First-principles data

## orthorhombic Mo₂AsP [Pmc2₁], (010) slab, 19.2 Å film
PBE+rVV10L results
mean density of states in a window of roughly ±0.2 eV centred on EF: 0.645 states/eV per atom

## orthorhombic HfTiN [Cmmm]
PBEsol results
mean density of states in a window of roughly ±0.2 eV centred on EF: 0.457 states/eV per atom

## tetragonal ThCoSi₃ [I4mm], (100) slab, 12.4 Å film
r2SCAN results
mean density of states in a window of roughly ±0.2 eV centred on EF: 0.371 states/eV per atom

## L11 PtAg
WC results
mean density of states in a window of roughly ±0.2 eV centred on EF: 0.417 states/eV per atom
⟨vF⟩: 8.193 10⁵ m/s

## monoclinic Fe₂GeSi [P2₁]
LDA results
mean density of states in a window of roughly ±0.2 eV centred on EF: 0.799 states/eV per atom
spin polarization around the Fermi energy: -68.09 %
largest local spin magnetic moment μ_spin: 1.122 μB

## hexagonal ScCrC₂ [P6₃/mmc], (11-20) slab, 4.9 Å film
PBE results
remark: doubtful
mean density of states in a window of roughly ±0.2 eV centred on EF: 0.859 states/eV per atom

## hexagonal WSiC₂ [P6₃mc], (11-20) slab, 6.2 Å film
PBEsol results
mean density of states in a window of roughly ±0.2 eV centred on EF: 0.393 states/eV per atom

## hexagonal Cr₂SbTe [P-6m2]
LDA results
mean density of states in a window of roughly ±0.2 eV centred on EF: 0.688 states/eV per atom
⟨vF⟩: 3.700 10⁵ m/s
spin polarization around the Fermi energy: 26.14 %
largest local spin magnetic moment μ_spin: 2.780 μB

## rhombohedral Ca₂N [R-3m], (11-20) slab, 8.9 Å film
r2SCAN results
mean density of states in a window of roughly ±0.2 eV centred on EF: 0.314 states/eV per atom

## orthorhombic MgMn₂Ir [Ama2]
PBE results
remark: not the ground state
mean density of states in a window of roughly ±0.2 eV centred on EF: 0.983 states/eV per atom
spin polarization around the Fermi energy: -18.01 %
largest local spin magnetic moment μ_spin: 3.480 μB

## monoclinic ZrTiSe₄ [P2/m], sheet, 1 layer
LDA results
remark: doubtful
mean density of states in a window of roughly ±0.2 eV centred on EF: 0.178 states/eV per atom

## delafossite PdCoO₂ [R-3m], (11-20) slab, 8.4 Å film
LDA results
mean density of states in a window of roughly ±0.2 eV centred on EF: 0.505 states/eV per atom

## orthorhombic TaNbW₂O₈ [Cmm2], (010) slab, 10.5 Å film
PBEsol results
mean density of states in a window of roughly ±0.2 eV centred on EF: 0.415 states/eV per atom

## rhombohedral Sb [R-3m]
PBEsol results
remark: doubtful
mean density of states in a window of roughly ±0.2 eV centred on EF: 0.066 states/eV per atom

## trigonal Sn₃C₂Ge [P3m1], (11-20) slab, 5.6 Å film
LDA results
mean density of states in a window of roughly ±0.2 eV centred on EF: 0.450 states/eV per atom

## monoclinic Si₄CGe₃ [Cm], (010) slab, 5.5 Å film
PBEsol results
mean density of states in a window of roughly ±0.2 eV centred on EF: 0.315 states/eV per atom

## TiRuO₄, (010) film, about 13 Å thick ({110} on the underlying tetragonal axes), with Se for the outermost O
PBEsol results
mean density of states in a window of roughly ±0.2 eV centred on EF: 0.608 states/eV per atom
spin polarization around the Fermi energy: -6.03 %
largest local spin magnetic moment μ_spin: 0.378 μB

## orthorhombic Ru₂CoCu [Pmmm], (110) slab, 8.4 Å film
WC results
remark: doubtful
mean density of states in a window of roughly ±0.2 eV centred on EF: 1.488 states/eV per atom

## tetragonal AgFeAs [P4/nmm], (001) slab, 12.2 Å film
PBE results
remark: doubtful
mean density of states in a window of roughly ±0.2 eV centred on EF: 0.514 states/eV per atom

## tetragonal RuPd₂NiGe₂ [P-4m2]
r2SCAN results
mean density of states in a window of roughly ±0.2 eV centred on EF: 0.712 states/eV per atom

## Fe [Fm-3m], (001) surface, 3.4 Å film
PBE results
remark: doubtful
mean density of states in a window of roughly ±0.2 eV centred on EF: 2.659 states/eV per atom

## TiW [P21/m], (100) surface, 10.9 Å film
LDA results
mean density of states in a window of roughly ±0.2 eV centred on EF: 1.294 states/eV per atom

## RuCoAl [Cmcm], (001) surface, 8.5 Å film
PBEsol results
mean density of states in a window of roughly ±0.2 eV centred on EF: 1.143 states/eV per atom
spin polarization around the Fermi energy: -28.00 %
largest local spin magnetic moment μ_spin: 1.612 μB

## hexagonal ZnAg₃ [P6₃/mmc], (0001) slab, 6.9 Å film
WC results
remark: doubtful
mean density of states in a window of roughly ±0.2 eV centred on EF: 0.287 states/eV per atom

## IrCoAl2 [Fm-3m], (110) surface, 4.1 Å film
r2SCAN results
mean density of states in a window of roughly ±0.2 eV centred on EF: 0.926 states/eV per atom

## orthorhombic Nb₃TiO₈ [Cmmm], (010) slab, 6.9 Å film
r2SCAN results
mean density of states in a window of roughly ±0.2 eV centred on EF: 0.655 states/eV per atom

## monoclinic Y₂C₂IBr [Cm]
LDA results
mean density of states in a window of roughly ±0.2 eV centred on EF: 0.282 states/eV per atom

## HfIrSi2 [Pmn21], (110) surface, 9.9 Å film
PBE results
mean density of states in a window of roughly ±0.2 eV centred on EF: 0.437 states/eV per atom

## CuS2 [Pa-3], (001) surface, 5.7 Å film
r2SCAN+rVV10 results
mean density of states in a window of roughly ±0.2 eV centred on EF: 0.809 states/eV per atom

## tetragonal SrAg₂As₂ [P4/nmm]
LDA results
mean density of states in a window of roughly ±0.2 eV centred on EF: 0.306 states/eV per atom

## PtNiSi2 [P4mm]
PBEsol results
mean density of states in a window of roughly ±0.2 eV centred on EF: 0.249 states/eV per atom
⟨vF⟩: 5.771 10⁵ m/s

## tetragonal CrCo₂ [I4/mmm], (101) slab, 9.5 Å film
PBEsol results
remark: doubtful
mean density of states in a window of roughly ±0.2 eV centred on EF: 1.587 states/eV per atom